Computed values

PBEsol+D3 predicts that BaSrCl4 (P4/mmm) has a computed band gap of 5.04 eV.
rVV10 predicts that Cu4Si (I4/m) (-1% uniaxial strain along [110]) has a computed band gap of 0.00 eV.
DFT-HSE06 gives rhombohedral InLaS2 (R-3m, #166) (+1.5% (0001) biaxial strain) a computed band gap of 2.21 eV.
DFT-PBEsol gives hexagonal Au3BaCu2 (P6/mmm, #191) a computed band gap of 0.00 eV.